Computed values

Task: estimate the rev-vdW-DF2//r2SCAN+rVV10 result for the reaction Mo(NMe2)4 → C8H23MoN4* + H* (by C-H scission; Mo(NMe2)4 = tetrakis(dimethylamido)molybdenum) on bare W(110) surface (slab cell with a surface area of 1.13 nm²) (remark: not checked against measurements; other bonds change too).
Answer: reaction energy (from the separated reactants to the adsorbed products) -5.38 eV

Task: estimate the RPBE ΔSCF on r2SCAN+rVV10 geometries result for a surface Al atom (bonded to 6 Ni and 2 Al, and to O of the adsorbate; 0.2 Å above the adsorbate-free surface's top heavy atom; one of 2 alike) beside intact adsorbed MoO2Cl2 on pristine NiAl (110) facet (areal coverage of 1.08 per square nanometer) (remark: its lab check passed, but had no case like this).
Answer: core-level Al 2p3/2 binding-energy shift (relative to the substrate's own line) 0.40 eV

Q: What does RPBE//rev-vdW-DF2 give for SiClCH₃* → SiCH₃* + Cl* on Cu(111)?
A: The activation barrier from the adsorbed reactant is 0.43 eV.

Q: What does rev-vdW-DF2//r2SCAN+rVV10 give for the reaction [C4H9S]* + AlCl3 → Cl* + [C4H9S]AlCl2* at a full inhibitor layer of butanethiol (bound by BuSH → C4H9S* + ½ H2; 5.7 per nm²), less one molecule per cell, on bare Ru(0001) (1.57 nm² cell) (remark: not checked against measurements; the separated products may be too high)?
A: The reaction energy (from the separated reactants to the separated products) is 0.75 eV.

Task: estimate the ωB97M-V//ωB97X-D3(BJ) result for bond scission in a free Al(SH) molecule yielding Al and SH (remark: not checked against measurements).
Answer: bond dissociation energy at 0 K 3.98 eV

Task: estimate the r2SCAN+rVV10 result for a C atom (bonded to 3 H and C; one of 2 alike) of intact adsorbed AlMe2(OiPr) on AlN(0001) with 75% NH₂ and 25% NH₃ on the top-layer Al sites (areal coverage of 1.00 per square nanometer) (remark: the slab has an unscreened polarization field).
Answer: bond length C-H 1.09 Å, bond length C-C 1.52 Å and height above the adsorbate-free surface's top heavy atom 3.3 Å

Q: What does DFT-PBEsol give for the band of the bend of CH bonded to two C and Hf (mixed with the C-C stretch of CH bonded to two C and Hf; the highest in wavenumber of 6 such; 2 modes per cell) at the reacting site after the step O-H* + HfCp(NMe2)3 → O-Hf(C5H5)(NMe2)2* + HNMe2 on hydroxylated α-cristobalite SiO₂(101) (single silanols, 4.9 OH/nm²) (A_cell = 1.6 nm²) (remark: not checked against measurements; the product may have lower forms; rough, from few k-points)?
A: The infrared intensity (per cell, summed over both in-plane directions) is 5.0 km/mol.

Task: estimate the LAK on r2SCAN geometries result for a Zn atom (bonded to 4 O; 3.65 Å from the defect) at interstitial H (charge +1; as a hydroxyl; nearest metals Zn at 2.4 Å, Zn at 2.6 Å, Zn at 2.9 Å, In at 2.9 Å and In at 3.4 Å) in amorphous multicomponent oxide with In, Ga and Zn cations in a mole ratio of 1:1:2 (remark: such values missed their lab check; a learned potential made the glass).
Answer: quadrupole coupling C_Q of ⁶⁷Zn 17.6 MHz

Task: estimate the DFT-r2SCAN result for aluminum replacing oxygen in IrO₂ (iridium oxide) (P4₂/mnm) (remark: not checked against measurements).
Answer: solution energy (against bulk Al and O2) 2.05 eV

Q: What does ωB97M-V//ωB97X-D3(BJ) give for the gas-phase dissociation SiH3(OiPr) → SiH2(OiPr) + H (remark: not checked against measurements)?
A: The bond dissociation energy at 0 K is 3.93 eV.

Task: estimate the DD-RSH-CAM result for lanthanum replacing silicon in ordered Ge₀.₂₅Si₀.₇₅ (P-4m2) (ordered alloy, Wyckoff position 2g with 2 Si and 2 Ge neighbors at an average distance of 2.38 Å) (remark: less sure for a partly filled d or f shell; a charge may not be stable; this method missed its lab check).
Answer: transition level above valence band (+1/0) 0.33 eV, transition level below conduction band (+1/0) 0.57 eV, transition level above valence band (0/-1) 0.48 eV and transition level below conduction band (0/-1) 0.41 eV

Q: What does B3LYP-D4/C-PCM with no outer waters give for aqueous [Fe(C3H11N2)(OH)(H2O)4]³⁺ (octahedral, sextet, ligand bound by 1 amine N, protonated at amine N; ligand, in any protonation state: 1,3-diaminopropane)?
A: The O-H bond length of the most positive H is 0.972 Å, the zero-point energy is 704.1 kJ/mol and the coordination number of Fe is 6.

Q: What does PBEsol on r2SCAN+rVV10 geometries give for a free-standing (011) film of 8 cation layers cut from polar orthorhombic (Pca21) ZrO2 (polar axis c, with 2 × (F⁻ added on the positive face and O replaced by F on the negative face) per 38 Å² cell) (remark: not checked against measurements; includes the effect of the field from its faces' net charge; it may have no barrier to the lower form; rough, as the bare film leaves this phase; only metastable)?
A: The energy change from the bare film (per pair of charges put on the faces, taking up HF and giving off H2O, negative if favorable) is -1.425 eV.

Task: estimate the rev-vdW-DF2 result for atomic Br adlayer on Si-terminated tetragonal MoSi₂(112) (lateral cell area: 1.24 nm²) (remark: not checked against measurements; the surface itself rearranges; may be far too high, as forms that rebuild the surface were set aside).
Answer: mean formation energy per adsorbate (10.5 per nm², against Br2(g)) -1.17 eV

Task: estimate the PBE0-D3(BJ)//ωB97X-D3(BJ) result for the gas-phase DEA pathway of Ir(SiH₃)(CO) with Ir(SiH₃)⁻ as the ionic fragment and CO as the neutral fragment (remark: not checked against measurements).
Answer: thermochemical threshold energy at 0 K 0.81 eV

Q: What does DFT-HSE06 give for Cl on C's site next to a vacancy of C in 4H-SiC (P63mc) (4H polytype, charge +2, spin 1/2, on the quasi-cubic site of C and the quasi-cubic site of C, about C1 symmetry, nucleus: C with 4 Si at 1.87 to 1.89 Å, 1.87 Å from the atom with the most spin, mean of 2 alike)?
A: The principal ¹³C hyperfine value (smallest in size) is 21.6 MHz, the principal ¹³C hyperfine value (middle in size) is 22.2 MHz, the principal ¹³C hyperfine value (largest in size) is 37.4 MHz and the core-polarization part of the isotropic ¹³C hyperfine coupling is -4.97 MHz.

Q: What does DFT-PBEsol give for polar orthorhombic (Pca21) Hf0.5Zr0.5O2 ((111) film at -2% biaxial strain, one quasi-random Hf16Zr16O64 cell, uniform polarization reversal with the polar and spacer layers swapping roles) (remark: the same calculation in r2SCAN+rVV10 missed its lab check; real films switch at far lower fields)?
A: The intrinsic coercive field from the path's steepest slope (forward) is 11.5 MV/cm and the intrinsic coercive field from the path's steepest slope (backward) is 11.1 MV/cm.

Task: estimate the r2SCAN+rVV10 result for wurtzite AlN with Y on 8.33% of the cation sites ((0001) film at -3% biaxial strain, one quasi-random Al44Y4N48 cell, single domain) (remark: this method missed its lab check).
Answer: piezoelectric constant d33,f of a clamped film (along its normal) 2.84 pm/V

Task: estimate the DFT-PBEsol result for boron at an interstitial site in zinc-blende AsGa (F-43m) (lowest-energy state along the hop path) (remark: a rival form or path lies close; the same calculation in r2SCAN missed its lab check).
Answer: lowest principal value of the elastic dipole (positive if it expands the crystal) (charge -1, Fermi level at the valence band top) -1.7 eV, middle principal value of the elastic dipole (positive if it expands the crystal) (charge -1, Fermi level at the valence band top) 2.2 eV and highest principal value of the elastic dipole (positive if it expands the crystal) (charge -1, Fermi level at the valence band top) 12.8 eV

Task: estimate the DFT-r2SCAN result for interstitial O in loosely packed, low-density amorphous InGaZnO₄ (5.53 g/cm³) (mean value over the sites) (remark: a learned potential made the glass; not checked against measurements, and a related check on crystals missed).
Answer: transition level above valence band (0/-2) 0.43 eV

Q: What does r2SCAN+rVV10//rev-vdW-DF2 give for the reaction cyclo[CCCHCHCH]* → CHCHCHCC* on Mo/N-terminated β-Mo2N(001) (remark: not checked against measurements)?
A: The reaction energy (each species adsorbed separately) is -0.08 eV.

Task: estimate the r2SCAN-D4//ωB97X-D3(BJ) result for the gas-phase dissociative electron attachment e⁻ + SiMe3(nPr) → SiMe3 + nPr⁻ (remark: not checked against measurements).
Answer: thermochemical threshold energy at 0 K 3.65 eV

Q: What does DFT-r2SCAN give for molybdenum replacing gallium in monoclinic Ga₂O₃ (charge +3, on the Ga site with 4 O at 1.84 to 1.87 Å, atom: Ga with 6 O at 1.88 to 2.34 Å, 3.6 Å from the defect)?
A: The Bader charge of Ga (ground state) is 1.99 e and the change in the Bader charge of Ga (from the perfect crystal) is -0.01 e.

Task: estimate the r2SCAN+rVV10 result for polar o-ZrO₂ co-doped on the cation sublattice with Sc (6.25%) and Ta (6.25%) (zero stress, one Zr₂₈Sc₂Ta₂O₆₄ special quasirandom structure (SQS)).
Answer: effective coordination number of Sc 6.6, mean bond length of Sc 2.157 Å, effective coordination number of Zr 6.7, mean bond length of Zr 2.144 Å, effective coordination number of Ta 6.6 and mean bond length of Ta 2.044 Å